Computed values

DFT-HSE06 predicts that Zr3N4 (Pnma) has a valence-band Nv*K* at the HSE06 level of 1.0, a smallest principal hole effective mass (HSE06) of 0.55 m_e, a HSE06 hole effective mass along the heaviest direction of 1.88 m_e, a minimum vertical separation between the two highest valence bands near the VBM (HSE06) of 0.19 eV, an assured HSE06 complexity factor for holes of 1.0 and an assured hole DOS mass mdh calculated with the HSE06 hybrid functional of 0.82 m_e. DFT-HSE06 gives rhombohedral AgIrS₂ (R3̄m) a valence-band Nv*K* at the HSE06 level of 7.7, a smallest principal hole effective mass (HSE06) of 0.67 m_e, a HSE06 hole effective mass along the heaviest direction of 1.12 m_e, a minimum vertical separation between the two highest valence bands near the VBM (HSE06) of 0.41 eV, an assured HSE06 complexity factor for holes of 7.7 and an assured hole DOS mass mdh calculated with the HSE06 hybrid functional of 3.59 m_e. DFT-HSE06 gives monoclinic Cu₂CdSnTe₃S (Cm) a valence-band Nv*K* at the HSE06 level of 0.9, a smallest principal hole effective mass (HSE06) of 0.26 m_e, a HSE06 hole effective mass along the heaviest direction of 1.29 m_e, a minimum vertical separation between the two highest valence bands near the VBM (HSE06) of 0.05 eV, an assured HSE06 complexity factor for holes of 0.9 and an assured hole DOS mass mdh calculated with the HSE06 hybrid functional of 0.46 m_e. DFT-HSE06 predicts that tetragonal MgGeP₂ (I4̄2d) has a valence-band Nv*K* at the HSE06 level of 0.9, a smallest principal hole effective mass (HSE06) of 0.32 m_e, a HSE06 hole effective mass along the heaviest direction of 0.56 m_e, a minimum vertical separation between the two highest valence bands near the VBM (HSE06) of 0.17 eV, an assured HSE06 complexity factor for holes of 0.9 and an assured hole DOS mass mdh calculated with the HSE06 hybrid functional of 0.43 m_e. DFT-HSE06 gives rhombohedral Sc₃InS₆ (R3) a valence-band Nv*K* at the HSE06 level of 1.0, a smallest principal hole effective mass (HSE06) of 0.50 m_e, a HSE06 hole effective mass along the heaviest direction of 1.21 m_e, a minimum vertical separation between the two highest valence bands near the VBM (HSE06) of 0.00 eV, an assured HSE06 complexity factor for holes of 1.0 and an assured hole DOS mass mdh calculated with the HSE06 hybrid functional of 0.82 m_e. DFT-HSE06 predicts that cubic Al₈SbAs₇ (F4̄3m) has a valence-band Nv*K* at the HSE06 level of 2.0, a smallest principal hole effective mass (HSE06) of 0.50 m_e, a HSE06 hole effective mass along the heaviest direction of 0.50 m_e, a minimum vertical separation between the two highest valence bands near the VBM (HSE06) of 0.00 eV, an assured HSE06 complexity factor for holes of 2.0 and an assured hole DOS mass mdh calculated with the HSE06 hybrid functional of 0.79 m_e. DFT-HSE06 predicts that orthorhombic LaNdSe₃ (Pnma) (remark: without spin-orbit coupling) has a valence-band Nv*K* at the HSE06 level of 4.6, a smallest principal hole effective mass (HSE06) of 0.54 m_e, a HSE06 hole effective mass along the heaviest direction of 0.93 m_e, a minimum vertical separation between the two highest valence bands near the VBM (HSE06) of 0.00 eV, an assured HSE06 complexity factor for holes of 2.1 and an assured hole DOS mass mdh calculated with the HSE06 hybrid functional of 0.94 m_e. DFT-HSE06 gives monoclinic Zn₂Si₂AsP₃ (C2) a valence-band Nv*K* at the HSE06 level of 1.1, a smallest principal hole effective mass (HSE06) of 0.27 m_e, a HSE06 hole effective mass along the heaviest direction of 0.78 m_e, a minimum vertical separation between the two highest valence bands near the VBM (HSE06) of 0.06 eV, an assured HSE06 complexity factor for holes of 1.1 and an assured hole DOS mass mdh calculated with the HSE06 hybrid functional of 0.46 m_e. DFT-HSE06 gives orthorhombic SrAg₂GeS₄ (I222) a valence-band Nv*K* at the HSE06 level of 1.1, a smallest principal hole effective mass (HSE06) of 0.31 m_e, a HSE06 hole effective mass along the heaviest direction of 0.85 m_e, a minimum vertical separation between the two highest valence bands near the VBM (HSE06) of 1.88 eV, an assured HSE06 complexity factor for holes of 1.1 and an assured hole DOS mass mdh calculated with the HSE06 hybrid functional of 0.45 m_e. DFT-HSE06 predicts that chalcopyrite AgGaTe₂ has a valence-band Nv*K* at the HSE06 level of 0.9, a smallest principal hole effective mass (HSE06) of 0.25 m_e, a HSE06 hole effective mass along the heaviest direction of 0.53 m_e, a minimum vertical separation between the two highest valence bands near the VBM (HSE06) of 0.11 eV, an assured HSE06 complexity factor for holes of 0.9 and an assured hole DOS mass mdh calculated with the HSE06 hybrid functional of 0.36 m_e. DFT-HSE06 gives orthorhombic Ba₂Ge₂Te₅ (Pna2₁) a valence-band Nv*K* at the HSE06 level of 1.6, a smallest principal hole effective mass (HSE06) of 1.06 m_e, a HSE06 hole effective mass along the heaviest direction of 2.50 m_e, a minimum vertical separation between the two highest valence bands near the VBM (HSE06) of 0.00 eV, an assured HSE06 complexity factor for holes of 1.6 and an assured hole DOS mass mdh calculated with the HSE06 hybrid functional of 1.86 m_e. DFT-HSE06 predicts that Mg4Te3S (Pmm2) has a valence-band Nv*K* at the HSE06 level of 3.5, a smallest principal hole effective mass (HSE06) of 0.29 m_e, a HSE06 hole effective mass along the heaviest direction of 17.32 m_e, a minimum vertical separation between the two highest valence bands near the VBM (HSE06) of 0.25 eV, an assured HSE06 complexity factor for holes of 3.5 and an assured hole DOS mass mdh calculated with the HSE06 hybrid functional of 1.70 m_e.